Calculated properties

Task: estimate the DFT-r2SCAN result for TaWC in P3m1, #156.
Answer: θ<sub>D</sub> from the mean sound velocity 463.9 K

Q: What does DFT-r2SCAN give for HfRuPdSi2 in I-4m2 (on the lattice of HfRuNiSi2)?
A: The computed E<sub>g</sub> is 0.00 eV.

Q: What does HSE06@PBE give for Hf2N2S in P-3m1 (at 3 GPa)?
A: The computed E<sub>g</sub> is 1.86 eV.

Task: estimate the DFT-PBEsol result for YAlN<sub>2</sub> in P3m1, #156 ((0001)-plane biaxial strain: -1.5%).
Answer: C13 115.5 GPa, C33 233.8 GPa, C44 23.50 GPa, strain energy per atom 3.617 meV per atom, avg. in-plane stress (+ = tension) -2.686 GPa and Poisson's ratio (Voigt–Reuss–Hill average) 0.377

Task: estimate the DFT-PBEsol result for Ga<sub>2</sub>PN in P-4m2, #115.
Answer: modulus of rigidity (Hill average) 66.55 GPa, isotropic Young's modulus in the Voigt–Reuss–Hill (VRH) scheme 168.1 GPa, frequency of the highest optical mode at Γ in the computed cell 491.3 1/cm, mixing energy relative to GaP and GaN in the F-43m structure 236.1 meV per atom, Poisson's ratio (Voigt–Reuss–Hill average) 0.263 and speed of sound (longitudinal, polycrystalline) 6.447 km s⁻¹

Task: estimate the DFT-PBEsol result for beta-cristobalite SiO<sub>2</sub> in I-42d, #122 (under an applied pressure of 2 GPa).
Answer: a-axis length 4.804 angstrom, c-axis length 7.303 angstrom, crystal density 2.368 g/cm3, mean NN distance 1.621 angstrom, minimum distance from Si to its nearest neighbors 1.621 angstrom and longest Si–X distance (X = first-shell neighbor) 1.621 angstrom
As measured, SiO2 (hexagonal) at ambient pressure has a density of 2650 kg/m³ (298 K). As measured, SiO2 (β-cristobalite, I-42d) at ambient pressure has a = 5.07, c = 7.17 Å.

Q: What does WC give for bcc Ta (under an applied pressure of 4 GPa)?
A: The density of electronic states g(E) within roughly 0.2 eV on either side of the Fermi level is 1.286 states/eV per atom and the average Fermi velocity is 6.255 10⁵ m/s.

Q: What does TASK give for tetragonal PbTiO3 in P4mm (at 8 GPa)?
A: The computed E<sub>g</sub> is 2.32 eV.

Task: estimate the GW (G0W0 from PBEsol) result for 2H-SnS2 in P-3m1.
Answer: computed E<sub>g</sub> 1.95 eV
In experiments on it, the band gap is 2.3 eV (hexagonal).

Task: estimate the DFT-PBEsol result for GaBP2 in P-4m2.
Answer: compression modulus 117 GPa

Task: estimate the DFT-PBEsol result for ZrNbCN in P3m1, #156.
Answer: θ<sub>D</sub> from the mean sound velocity 673.0 K

Task: estimate the DFT-r2SCAN result for AlB2-type NbB<sub>2</sub> in P6/mmm, #191 (-0.5% strain applied along the [0001] axis).
Answer: in-plane ρλ product 6.155 10⁻¹⁶ Ω m², ρ × λ parallel to the c axis 5.872 10⁻¹⁶ Ω m², strain energy per atom 0.271 meV per atom and uniaxial stress (tension positive) -1.681 GPa

Task: estimate the PBE+D3(BJ) result for antifluorite Na<sub>2</sub>Se ((111)-plane biaxial strain: +1%).
Answer: strain energy per atom 0.458 meV per atom and avg. in-plane stress (+ = tension) 0.531 GPa

Q: What does DFT-r2SCAN give for Pt?
A: The density of electronic states g(E) within roughly 0.2 eV on either side of the Fermi level is 1.741 states/eV per atom, the average Fermi velocity is 4.296 10⁵ m/s, the modulus of rigidity (Hill average) is 52.00 GPa, the isotropic Young's modulus in the Voigt–Reuss–Hill (VRH) scheme is 146.7 GPa, the C11 is 330.7 GPa and the C12 is 244.3 GPa.
In experiments on Pt (Fm-3m), the shear modulus is 61 GPa (fcc), the Young's modulus is 168 GPa (293 K), the C11 is 347 GPa (fcc) and the C12 is 251 GPa (fcc).

Q: What does DFT-PBEsol give for Ga in Cmce?
A: The longest Ga–X distance (X = first-shell neighbor) is 2.771 angstrom.

Q: What does DFT-PBEsol give for pyrite FeS<sub>2</sub> (under an applied pressure of 5 GPa) (remark: doubtful: the gap is so narrow that the bands may be inverted)?
A: The orientationally averaged effective hole mass (harmonic average) is 1.591 m₀.

Task: estimate the PW91 result for AgCuAl<sub>3</sub> in P3m1, #156.
Answer: mean atomic volume 16.8 Å3/atom

Task: estimate the r2SCAN+D4 result for CdS in P6<sub>3</sub>/mmc, #194.
Answer: heat of formation -0.72 eV/atom
Experiment gives CdS (α (hexagonal), P63mc) a formation enthalpy of -162 kJ/mol (298 K).

Task: estimate the DFT-PBEsol result for HfSn<sub>3</sub>O<sub>8</sub> in Immm, #71.
Answer: speed of sound (longitudinal, polycrystalline) 6.550 km s⁻¹, polycrystalline shear wave velocity 3.486 km s⁻¹ and θ<sub>D</sub> from the mean sound velocity 502.6 K

Task: estimate the DFT-PBE result for LiNiH2 in P4/mmm.
Answer: mean atomic volume 6.4 Å3/atom

Q: What does revPBE give for Hf3TiN4 in Pm-3m?
A: The density of electronic states g(E) within roughly 0.4 eV on either side of the Fermi level is 0.364 states/eV per atom.

Task: estimate the DFT-PBEsol result for β-HgS in F-43m.
Answer: compression modulus 60 GPa
As measured, HgS (α (cinnabar), P3121) has a bulk modulus of 19.4 GPa (298 K).

Task: estimate the DFT-PBEsol result for CdZnO<sub>2</sub> in I4<sub>1</sub>/amd, #141 (lattice parameters set to MgZnO<sub>2</sub> values).
Answer: computed lowest direct bandgap 2.617 eV

Task: estimate the DFT-PBEsol result for MgZn<sub>2</sub>Te<sub>3</sub> in P3m1, #156.
Answer: compression modulus 45 GPa